Simulation summary

| Crystal | Space group | Case | Theory | Remark | Result | expt. |
|---|---|---|---|---|---|---|
| beryllium monosulfide | P4$_2$/mnm | under uniaxial strain of +1% in the [001] direction | HSE | - | computed minimum direct band gap 4.999 eV | - |
| Cu2Sn | Fm-3m | - | DFT-LDA | - | mean atomic volume 17.0 Å^3/atom | - |
| GaAlP$_2$ | R$\bar{3}$m | +3% equibiaxial strain in (0001), other strain components zero | GGA-PBEsol | - | strain energy 20.05 meV per atom; mean in-plane normal stress in the tension-positive convention 5.020 GPa | - |
| AgPt$_3$ | Pmmm | - | PBEsol+SOC | - | DOS within ~0.2 eV of E$_F$ 1.159 states/eV per atom; mean Fermi velocity ⟨v$_F$⟩ 2.910 10⁵ m/s | - |
| LuRu$_2$Ga$_2$B | P4/mmm | - | HSE | - | computed energy band gap 0.00 eV | - |
| YScOSe$_2$ | P4/nmm | - | AM05 | - | mean atomic volume 20.2 Å^3/atom | - |
| CoNi$_3$Pd$_2$ | P2/m | - | HSE | doubtful; without LO-TO splitting | highest-frequency Γ mode without LO–TO splitting 262 cm^-1 | - |
| Sn3C | R-3m | - | PET-OMat-S (machine-learned potential) | - | mean atomic volume 21.8 Å^3/atom | - |
| Te2Se | R3m | -1% biaxial strain in the (0001) plane | DFT-LDA | - | strain energy 1.338 meV per atom; mean in-plane normal stress in the tension-positive convention -0.742 GPa | - |
| Zr$_3$Hf$_2$AlC$_2$ | P3m1 | lattice fixed to that of Zr$_3$Ta$_2$AlC$_2$ | r²SCAN | - | 300 K lattice-scattering resistivity in the basal plane 28.38 micro-ohm cm; ρ$_c$ (phonon-limited, 300 K) 187.4 micro-ohm cm; λ$_e$-ph 0.431; mean free path of electrons at 300 K 6.538 nm | - |
| WMoRuPt | Ama2 | - | GGA-PBEsol | - | DOS within ~0.2 eV of E$_F$ 0.722 states/eV per atom | - |
| Cd$_3$In | Pm$\bar{3}$m | - | r²SCAN | - | DOS within ~0.2 eV of E$_F$ 0.314 states/eV per atom; mean Fermi velocity ⟨v$_F$⟩ 14.25 10⁵ m/s; direction-averaged Drude plasma frequency 9.536 eV; (ρλ)_avg over directions 8.539 10⁻¹⁶ Ω m² | - |
| Ba$_2$Sr$_2$Li$_3$AgAs$_4$ | Imm2 | - | r²SCAN | doubtful | CBM effective mass 0.38 m_0 | - |
| Te4AsP3I4 | P3m1 | - | r²SCAN+D3(BJ) | - | crystal density 5.418 g/cm³; mean nearest-neighbour distance 2.773 Å; lattice constant a 7.921 Å; c 6.689 Å; avg. distance from As to its 6 NNs 2.889 Å; avg. distance from P to its 6 NNs 2.844 Å | - |
| Sr$_3$Cu$_2$O$_5$ | Immm | - | MACE-MPA-0 (machine-learned potential) | - | bulk modulus K 102 GPa | - |
| iodine(I) bromide | Cmcm | - | r²SCAN+D3(BJ) | - | lattice constant a 6.984 Å; b-axis length 4.950 Å; c 8.681 Å; crystal density 4.578 g/cm³; mean nearest-neighbour distance 2.720 Å; avg. distance from Br to its 2 NNs 2.720 Å | IBr (orthorhombic, Cmc21): density 4.416 g/cm³ (279 K) |
| V$_3$In | Pm$\bar{3}$n | - | DFT-LDA | - | net spin moment 0.00 μ_B/atom | - |
| Sn$_2$GeSi | R3m | biaxial ε$_∥$ = -3%, (0001) plane | evGW0@r²SCAN | - | computed minimum direct band gap 0.826 eV | - |
| Pt$_2$Fe$_5$Pd | I4/mmm | - | GGA-PBEsol | - | mean atomic volume 12.9 Å^3/atom | - |
| BaSrPdGa | R3m | 4 GPa | HSE | - | lowest optical phonon frequency at Γ (imaginary shown as negative) 60.87 cm^-1 | - |
| Cs2Ag2ZrS3Se | P1 | - | DD-r²SCANH | - | computed energy band gap 3.63 eV | - |
| Al2Se5 | I4/m | +2% uniaxial strain along [100], other dimensions held | GGA-PBEsol | - | computed energy band gap 1.59 eV | - |
| Al$_3$AsSb$_2$ | P3m1 | - | DFT-LDA | - | orientationally averaged effective hole mass (harmonic average) 0.192 m_0; Voigt–Reuss–Hill shear modulus 32.86 GPa; Young's modulus (Voigt–Reuss–Hill average) 83.63 GPa; single-crystal elastic constant C11 110.1 GPa; single-crystal elastic constant C12 38.56 GPa | - |
| V6Mo3TiCr2 | Immm | - | PET-OMat-S (machine-learned potential) | - | E$_f$ -0.05 eV/atom | - |